DFT results

* V_O near the a-SiO₂/a-InGaZnO₄ interface, model 2, mixed In/Si coordination (2 In, 1 Si), 0.5 Å inside a-InGaZnO₄ from interface 2: DFT-r2SCAN (remark: one site in one model; a metastable level in HSE06; the glass itself may hold the carrier; the same calculation in HSE06 missed its lab check) transition level above valence band of amorphous InGaZnO4 (+1/0) 1.12 eV